| formula | space group | system | theory | remark | result |
|---|---|---|---|---|---|
| Ag₃Cd₆SrZn | Amm2, orthorhombic | - | HSEsol+SOC | - | DOS near EF (about ±0.4 eV) 0.355 states/eV per atom |
| Fe₃Ta₂Zr | P4/mmm, tetragonal | no spin | DFT-PBEsol | - | DOS near EF (about ±0.4 eV) 1.097 states/eV per atom; ΔE relative to the FM-initialized calculation 48.20 meV per Fe atom |
| Bi₆Ce₂LaSn₃ | C2/m, monoclinic | +3% uniaxial strain along [010], other dimensions held | DFT-HSE06 | - | DOS near EF (about ±0.4 eV) 0.740 states/eV per atom |
| PuCo2Si2 | Fmmm | - | PBEsol+SOC | - | DOS near EF (about ±0.4 eV) 1.476 states/eV per atom; maximum local spin moment 4.389 Bohr magnetons; maximum absolute local orbital moment 2.384 Bohr magnetons |
| CoNiRh₆ | I4/mmm, tetragonal | on the lattice of CoRh6Pt | DFT-r2SCAN | - | DOS near EF (about ±0.4 eV) 1.272 states/eV per atom; spin polarization around the Fermi energy -14.88 %; maximum local spin moment 2.223 Bohr magnetons |
| Hf₃O₈W | P4̄m2, tetragonal | - | optB88-vdW | - | DOS near EF (about ±0.4 eV) 0.322 states/eV per atom |
| HfIr₂Sc | P4₂/mmc, tetragonal | - | DFT (LDA) | doubtful: the cells may differ in a second way, such as a distortion that only some of them made, so their differences needn't come from the stated change | DOS near EF (about ±0.4 eV) 0.704 states/eV per atom |
| C₈H₇Cl₄N₂O₂ | P2₁/m, monoclinic | at 1.5 GPa | HSE06+D3(BJ) | - | DOS near EF (about ±0.4 eV) 0.034 states/eV per atom |
| Cr₂Rh₅Ru₅ | P4mm, tetragonal | P4mm order with 62% unlike pairs | DFT-PBEsol | - | DOS near EF (about ±0.4 eV) 1.114 states/eV per atom; energy relative to the ordered Pmmm structure -4.391 meV/atom |
| Ge₃NbO₈ | Cmmm, orthorhombic | - | DFT-r2SCAN | - | DOS near EF (about ±0.4 eV) 0.149 states/eV per atom |
| Ge₅Ni₄V₂ | Ibam, orthorhombic | +2% uniaxial strain along [100] | DFT-r2SCAN | - | DOS near EF (about ±0.4 eV) 0.642 states/eV per atom; strain energy per atom 3.308 meV/atom; σ_uniaxial (tensile > 0) 3.854 GPa |
| AlMo₄Nb₈Ta₃ | Pm3̄m, cubic | - | DFT-r2SCAN | - | DOS near EF (about ±0.4 eV) 0.873 states/eV per atom |
| As₅Ga | Cc, monoclinic | at 6 GPa | DFT (LDA) | - | DOS near EF (about ±0.4 eV) 0.321 states/eV per atom |
| Co₅Ga | Cmmm, orthorhombic | no spin | DFT-PBEsol | - | DOS near EF (about ±0.4 eV) 1.897 states/eV per atom; energy difference ΔE relative to the calculation started from ferromagnetic (FM) order 85.73 meV per Co atom |
| La3Ni2S6 | I4/mmm | +1.2% biaxial strain in the (001) plane | DFT (LDA) | - | DOS near EF (about ±0.4 eV) 0.632 states/eV per atom |
| Br₂Cr₂OTe | Pmmn, orthorhombic | at 1 GPa | DFT-r2SCAN | - | DOS near EF (about ±0.4 eV) 0.416 states/eV per atom; spin polarization around the Fermi energy 83.65 %; maximum local spin moment 3.270 Bohr magnetons |
| GaIrRhSc₃ | I4/mmm, tetragonal | on the lattice of Sc3IrRhSn | GAM | - | DOS near EF (about ±0.4 eV) 0.571 states/eV per atom |
| C₁₈H₁₀F₂N₂O₄ | P1̄, triclinic | at 3 GPa | PBEsol+D3(BJ) | - | DOS near EF (about ±0.4 eV) 0.078 states/eV per atom |
| Ir₃O₈Sn | Immm, orthorhombic | - | DFT (LDA) | - | DOS near EF (about ±0.4 eV) 0.450 states/eV per atom |
| Al₄CdIr₄Mg₃Rh₄ | P4̄3m, cubic | - | DFT-r2SCAN | doubtful | DOS near EF (about ±0.4 eV) 0.315 states/eV per atom |
| NiO₄V | P2/c, monoclinic | on the lattice of FeVO4 | DFT-PBEsol | - | DOS near EF (about ±0.4 eV) 0.473 states/eV per atom; spin polarization around the Fermi energy 37.40 %; maximum local spin moment 0.714 Bohr magnetons |
| GeRh₄TiZn₂ | P4/mmm, tetragonal | P4/mmm order with 67% unlike pairs | DFT-PBEsol | - | DOS near EF (about ±0.4 eV) 0.401 states/eV per atom; relative energy taking the P4/mmm atomic ordering with 100% unlike-species pairs as zero 22.33 meV/atom |
| Ba₂Co₃P₃ | Immm, orthorhombic | - | DFT-r2SCAN | - | DOS near EF (about ±0.4 eV) 0.495 states/eV per atom; spin polarization around the Fermi energy -29.90 %; maximum local spin moment 1.673 Bohr magnetons |
| PdBr₂ (palladium(II) bromide) | Pa3̄, cubic | - | DFT-HSE06 | - | DOS near EF (about ±0.4 eV) 0.504 states/eV per atom |
| C₈Nb₃Si₅ | P3m1, trigonal | +2.4% uniaxial strain along [1-100], other dimensions held | DFT-r2SCAN | - | DOS near EF (about ±0.4 eV) 0.322 states/eV per atom; strain energy per atom 8.227 meV/atom; σ_uniaxial (tensile > 0) 9.244 GPa |
| Ge₂Ni₂SeTe | P2₁, monoclinic | on the lattice of Pt2Ge2TeSe | DFT (LDA) | - | DOS near EF (about ±0.4 eV) 0.465 states/eV per atom |
| Ge5Te7 | C2/m | - | r²SCAN+rVV10 | doubtful | DOS near EF (about ±0.4 eV) 0.510 states/eV per atom |
| Ga₂MnO₈Sb | Cmmm, orthorhombic | at 5 GPa | DFT-PBEsol | - | DOS near EF (about ±0.4 eV) 0.241 states/eV per atom; spin polarization around the Fermi energy 75.55 %; maximum local spin moment 1.922 Bohr magnetons |
| Co₅Ni₇ | C2/m, monoclinic | - | TM | - | DOS near EF (about ±0.4 eV) 1.044 states/eV per atom; spin polarization around the Fermi energy -68.36 %; maximum local spin moment 1.764 Bohr magnetons |
| AlO₃V | C2/m, monoclinic | spins up-up-down | DFT (LDA) | - | DOS near EF (about ±0.4 eV) 0.556 states/eV per atom; spin polarization around the Fermi energy 20.93 %; maximum local spin moment 1.198 Bohr magnetons; E − E(FM start) 53.67 meV per V atom |
| FeRh₂S₄ | P1̄, triclinic | on the lattice of FeRh2Se4 | DFT (LDA) | - | DOS near EF (about ±0.4 eV) 0.599 states/eV per atom; maximum local spin moment 2.897 Bohr magnetons |
| S₅Sn₄Te₃ | P3m1, trigonal | -2% uniaxial strain along [1-100] | rev-vdW-DF2 | - | DOS near EF (about ±0.4 eV) 0.372 states/eV per atom; strain energy per atom 2.103 meV/atom; σ_uniaxial (tensile > 0) -1.190 GPa |